Compound	Theory	Remark	Result	experimental value
WS₂(0001)/Ho₂O₂Se(0001) interface	r2SCAN+rVV10 with HSE06 band edges	4f levels left out	VBM of WS₂ relative to Ho₂O₂Se -0.77 eV; CBM of WS₂ relative to Ho₂O₂Se -2.23 eV	-
CsCuO(110)/hexagonal CuAlO₂(11-20) interface	r2SCAN+rVV10 with HSE06 band edges	-	VBM of CsCuO relative to CuAlO₂ 2.33 eV; CBM of CsCuO relative to CuAlO₂ 1.02 eV	-
InP(110)/AlInAs₂(100) [zincblende (110)] interface	r2SCAN+rVV10 with HSE06 band edges	not checked against measurements	VBM of InP relative to AlInAs₂ -0.28 eV; CBM of InP relative to AlInAs₂ -0.29 eV	-
AlInAs₂(100) [zincblende (110)]/GaSb(110) interface	HSE06	not checked against measurements	VBM of AlInAs₂ relative to GaSb -0.92 eV; CBM of AlInAs₂ relative to GaSb -0.15 eV	-
Te(10-10)/RuAs₂(101) interface	r2SCAN+rVV10 with HSE06 band edges	-	VBM of Te relative to RuAs₂ 0.30 eV; CBM of Te relative to RuAs₂ -0.29 eV	-
tetragonal HfO₂(001)/Gd₂Sn₂O₇(110) interface	r2SCAN+rVV10 with HSE06 band edges	4f levels left out	VBM of HfO₂ relative to Gd₂Sn₂O₇ -0.26 eV; CBM of HfO₂ relative to Gd₂Sn₂O₇ 1.49 eV	-
Ba₃TiS₅(001)/PbSe(100) interface	r2SCAN+rVV10 with HSE06 band edges	-	VBM of Ba₃TiS₅ relative to PbSe -0.97 eV	-
AlGaAs₂(100) [zincblende (110)]/P₂O₅(100) interface	r2SCAN+rVV10 with HSE06 band edges	-	VBM of AlGaAs₂ relative to P₂O₅ 4.26 eV; CBM of AlGaAs₂ relative to P₂O₅ -1.60 eV	-
AlInP₂(112) [zincblende (110)]/InGaP₂(100) [zincblende (110)] interface, coincidence cell 4	r2SCAN+rVV10 with dielectric-dependent hybrid r2SCAN band edges	not checked against measurements	VBM of AlInP₂ relative to InGaP₂ -0.33 eV; CBM of AlInP₂ relative to InGaP₂ 0.15 eV	-
AlInN₂(010) [wurtzite (10-10)]/MgTi₂O₅(110) interface	r2SCAN+rVV10 with HSE06 band edges	-	VBM of AlInN₂ relative to MgTi₂O₅ 1.55 eV; CBM of AlInN₂ relative to MgTi₂O₅ -0.38 eV	-
Si₂N₂O(110)/Ag₂O₃(010) interface	r2SCAN+rVV10 with HSE06 band edges	-	VBM of Si₂N₂O relative to Ag₂O₃ -0.38 eV; CBM of Si₂N₂O relative to Ag₂O₃ 4.57 eV	-
hexagonal MoTe₂(0001)/V₂MoO₈(010) interface	r2SCAN+rVV10 with HSE06 band edges	-	VBM of MoTe₂ relative to V₂MoO₈ 1.51 eV; CBM of MoTe₂ relative to V₂MoO₈ 0.77 eV	-
BaS(100)/tetragonal BaTiO₃(100) interface	r2SCAN+rVV10 with HSE06 band edges	-	VBM of BaS relative to BaTiO₃ 1.49 eV; CBM of BaS relative to BaTiO₃ 1.27 eV	-
F-43m GaN(111)A on P63mc ZnO(0001)B	r2SCAN+rVV10 with HSE06 band edges	-	VBM of GaN relative to ZnO 0.36 eV; CBM of GaN relative to ZnO 0.85 eV	the interface of GaN with ZnO: valence band offset 0.8 eV (GaN's edge is the higher, (0001) face, after Ar+ sputtering, metallic Ga clusters present), conduction band offset 0.8 eV (GaN's edge is the higher, film, ZnO grown by plasma-enhanced MBE, XPS/UPS)
YCuS₂(100)/MgF₂(110) interface	r2SCAN+rVV10 with HSE06 band edges	-	VBM of YCuS₂ relative to MgF₂ 5.31 eV; CBM of YCuS₂ relative to MgF₂ -1.67 eV	-
hexagonal MoS₂(0001)/CaCl₂(100) interface	r2SCAN+rVV10 with HSE06 band edges	-	VBM of MoS₂ relative to CaCl₂ 3.08 eV; CBM of MoS₂ relative to CaCl₂ -2.52 eV	-